DFT results

| Formula | Space group | Theory | Remark | Result | experiment |
|---|---|---|---|---|---|
| Pd2Cu2InSn | I4mm, tetragonal | PET-OMAD-S (machine-learned potential) | - | isotropic shear modulus μ (Hill approximation) 31.47 GPa; VRH-averaged elastic modulus E 86.89 GPa; elastic stiffness coefficient c11 148.7 GPa; elastic stiffness coefficient c12 114.2 GPa; elastic stiffness coefficient c13 108.2 GPa; elastic stiffness coefficient c33 137.4 GPa | - |
| Sn3SiGe | R3m, rhombohedral | PET-OMAD-S (machine-learned potential) | - | isotropic shear modulus μ (Hill approximation) 22.52 GPa; VRH-averaged elastic modulus E 58.59 GPa; elastic stiffness coefficient c11 82.89 GPa; elastic stiffness coefficient c12 32.91 GPa; elastic stiffness coefficient c13 29.50 GPa; elastic stiffness coefficient c33 91.87 GPa | - |
| CsI (cesium iodide) | Fm-3m, cubic | DFT (r2SCAN) | - | isotropic shear modulus μ (Hill approximation) 4.37 GPa; VRH-averaged elastic modulus E 11.39 GPa; ΔE relative to the CsCl-type structure 4.17 meV/atom; ν_VRH 0.303; longitudinal acoustic velocity (polycrystalline average) 2.059 km s⁻¹ | CsI (CsCl type, Pm-3m): shear modulus = 7.37 GPa (286 K, Hill average of single-crystal elastic constants, ultrasonic pulse), longitudinal speed of sound = 2.225 km/s (286 K, Hill average from single-crystal constants, ultrasonic pulse); CsI (cubic, Pm-3m): Young's modulus = 18 GPa (polycrystal, 293 K), Poisson's ratio = 0.27 (293 K, polycrystalline average calculated from single-crystal elastic data) |
| SrCo3O4 | P4/mmm, tetragonal | DFT (r2SCAN) | doubtful | isotropic shear modulus μ (Hill approximation) 41.40 GPa; VRH-averaged elastic modulus E 107.8 GPa; elastic stiffness coefficient c11 298.1 GPa; elastic stiffness coefficient c12 111.2 GPa; elastic stiffness coefficient c13 29.37 GPa; elastic stiffness coefficient c33 79.73 GPa | - |
| Sr3OS2 | P-3m1, trigonal | SevenNet-l3i5 (machine-learned potential) | - | isotropic shear modulus μ (Hill approximation) 30.66 GPa; VRH-averaged elastic modulus E 77.65 GPa; elastic stiffness coefficient c11 89.72 GPa; elastic stiffness coefficient c12 41.81 GPa; elastic stiffness coefficient c13 35.21 GPa; elastic stiffness coefficient c33 94.24 GPa | - |
| Ga5P3AsSb | R3m, rhombohedral | GFN1-xTB (tight binding) | - | isotropic shear modulus μ (Hill approximation) 27.55 GPa; VRH-averaged elastic modulus E 72.17 GPa; elastic stiffness coefficient c11 102.1 GPa; elastic stiffness coefficient c12 49.52 GPa; elastic stiffness coefficient c13 35.12 GPa; elastic stiffness coefficient c33 125.3 GPa | - |
| BaMgAu2Zn2 | P-3m1, trigonal | MACE-MPA-0 (machine-learned potential) | - | isotropic shear modulus μ (Hill approximation) 20.82 GPa; VRH-averaged elastic modulus E 54.64 GPa; elastic stiffness coefficient c11 91.46 GPa; elastic stiffness coefficient c12 47.33 GPa; elastic stiffness coefficient c13 26.19 GPa; elastic stiffness coefficient c33 67.26 GPa | - |
| Ba2MgS2Cl2 | I4/mmm, tetragonal | PET-OMat-S+D3(BJ) (machine-learned potential) | - | isotropic shear modulus μ (Hill approximation) 19.13 GPa; VRH-averaged elastic modulus E 49.62 GPa; elastic stiffness coefficient c11 79.17 GPa; elastic stiffness coefficient c12 20.82 GPa; elastic stiffness coefficient c13 23.44 GPa; elastic stiffness coefficient c33 73.20 GPa | - |
| CdInGaSnAs4 | I-4, tetragonal | rev-vdW-DF2 | - | isotropic shear modulus μ (Hill approximation) 14.35 GPa; VRH-averaged elastic modulus E 39.34 GPa; highest Γ-point phonon frequency of the simulation cell 227.5 cm-1; alloy formation enthalpy from the I-42m parent compounds CdIn2SnAs4 and CdGa2SnAs4 -2.281 meV/atom; ν_VRH 0.371; longitudinal acoustic velocity (polycrystalline average) 3.641 km s⁻¹ | - |
| MoWCo6 | Cmmm | DFT (r2SCAN) | doubtful | isotropic shear modulus μ (Hill approximation) 131.2 GPa; VRH-averaged elastic modulus E 338.4 GPa; highest Γ-point phonon frequency of the simulation cell 276.3 cm-1; alloy formation enthalpy from the I4/mmm parent compounds MoCo3 and WCo3 0.075 meV/atom; ν_VRH 0.289; longitudinal acoustic velocity (polycrystalline average) 6.218 km s⁻¹ | - |
| Pb3S2Se | Cmcm | DFT-PBEsol | - | isotropic shear modulus μ (Hill approximation) 30.90 GPa; VRH-averaged elastic modulus E 78.58 GPa; ν_VRH 0.271; longitudinal acoustic velocity (polycrystalline average) 3.524 km s⁻¹; polycrystalline shear wave velocity 1.974 km s⁻¹ | - |
| TaNbMo6 | P4/mmm, tetragonal | PET-OMat-S (machine-learned potential) | - | isotropic shear modulus μ (Hill approximation) 94.35 GPa; VRH-averaged elastic modulus E 249.4 GPa; elastic stiffness coefficient c11 352.7 GPa; elastic stiffness coefficient c12 196.9 GPa; elastic stiffness coefficient c13 149.7 GPa; elastic stiffness coefficient c33 400.9 GPa | - |
| CsK3Au2Sb2 | Pm | DFT-PBEsol | - | isotropic shear modulus μ (Hill approximation) 7.40 GPa; VRH-averaged elastic modulus E 19.51 GPa; ν_VRH 0.318; longitudinal acoustic velocity (polycrystalline average) 2.289 km s⁻¹; polycrystalline shear wave velocity 1.183 km s⁻¹ | - |
| CdP4 (cadmium tetraphosphide) | P2_1/c, monoclinic | PET-OMAD-S (machine-learned potential) | - | isotropic shear modulus μ (Hill approximation) 22.73 GPa; VRH-averaged elastic modulus E 60.63 GPa; ν_VRH 0.334; longitudinal acoustic velocity (polycrystalline average) 4.830 km s⁻¹; polycrystalline shear wave velocity 2.413 km s⁻¹; Debye temperature (elastic) 296.4 K | - |
| BaAgI5Br | P1, triclinic | DFT (r2SCAN) | - | isotropic shear modulus μ (Hill approximation) 4.11 GPa; VRH-averaged elastic modulus E 10.66 GPa; ν_VRH 0.295; longitudinal acoustic velocity (polycrystalline average) 1.805 km s⁻¹; polycrystalline shear wave velocity 0.973 km s⁻¹; Debye temperature (elastic) 90.35 K | - |
| KNa2PO4 | I-42m | DFT-PBEsol | - | isotropic shear modulus μ (Hill approximation) 23.72 GPa; VRH-averaged elastic modulus E 61.27 GPa; elastic stiffness coefficient c11 111.6 GPa; elastic stiffness coefficient c12 22.17 GPa; elastic stiffness coefficient c13 38.10 GPa | - |
| Y3Tl3ZrTe8 | R-3m, rhombohedral | PET-OMAD-S (machine-learned potential) | - | isotropic shear modulus μ (Hill approximation) 19.44 GPa; VRH-averaged elastic modulus E 47.65 GPa; elastic stiffness coefficient c11 56.80 GPa; elastic stiffness coefficient c12 13.54 GPa; elastic stiffness coefficient c13 18.65 GPa; elastic stiffness coefficient c33 45.64 GPa | - |
| CaScPt2Zn | I-4m2 | SevenNet-0 (machine-learned potential) | - | isotropic shear modulus μ (Hill approximation) 16.92 GPa; VRH-averaged elastic modulus E 47.74 GPa; elastic stiffness coefficient c11 88.18 GPa; elastic stiffness coefficient c12 79.14 GPa; elastic stiffness coefficient c13 86.10 GPa; elastic stiffness coefficient c33 168.8 GPa | - |
| Ni2TaAl3 | Cmmm | PET-OMat-S (machine-learned potential) | - | isotropic shear modulus μ (Hill approximation) 68.61 GPa; VRH-averaged elastic modulus E 178.4 GPa; ν_VRH 0.300; longitudinal acoustic velocity (polycrystalline average) 5.627 km s⁻¹; polycrystalline shear wave velocity 3.009 km s⁻¹; Debye temperature (elastic) 416.6 K | - |
| Ta2Pd | P4/nmm, tetragonal | EAM (force field) | - | isotropic shear modulus μ (Hill approximation) 54.24 GPa; VRH-averaged elastic modulus E 147.5 GPa; elastic stiffness coefficient c11 217.3 GPa; elastic stiffness coefficient c12 157.7 GPa; elastic stiffness coefficient c13 156.2 GPa; elastic stiffness coefficient c33 207.7 GPa | - |
| Be2Zn5S5Te2 | R3m, rhombohedral | PET-OMat-S (machine-learned potential) | - | isotropic shear modulus μ (Hill approximation) 26.84 GPa; VRH-averaged elastic modulus E 70.24 GPa; elastic stiffness coefficient c11 91.98 GPa; elastic stiffness coefficient c12 41.66 GPa; elastic stiffness coefficient c13 38.52 GPa; elastic stiffness coefficient c33 136.0 GPa | - |
| InAu2AsSe4 | P1, triclinic | PET-OMat-S+D3(BJ) (machine-learned potential) | - | isotropic shear modulus μ (Hill approximation) 7.09 GPa; VRH-averaged elastic modulus E 19.60 GPa; ν_VRH 0.383; longitudinal acoustic velocity (polycrystalline average) 2.291 km s⁻¹; polycrystalline shear wave velocity 0.997 km s⁻¹; Debye temperature (elastic) 112.9 K | - |
| Cd2Zn3SeTe4 | R3m, rhombohedral | Stillinger-Weber (force field) | - | isotropic shear modulus μ (Hill approximation) 21.77 GPa; VRH-averaged elastic modulus E 57.03 GPa; elastic stiffness coefficient c11 83.03 GPa; elastic stiffness coefficient c12 35.95 GPa; elastic stiffness coefficient c13 32.64 GPa; elastic stiffness coefficient c33 81.46 GPa | - |
| Cu3AsTe4 | I-42m | PET-OMat-S (machine-learned potential) | - | isotropic shear modulus μ (Hill approximation) 15.40 GPa; VRH-averaged elastic modulus E 42.10 GPa; elastic stiffness coefficient c11 68.11 GPa; elastic stiffness coefficient c12 46.35 GPa; elastic stiffness coefficient c13 45.24 GPa; elastic stiffness coefficient c33 63.43 GPa | - |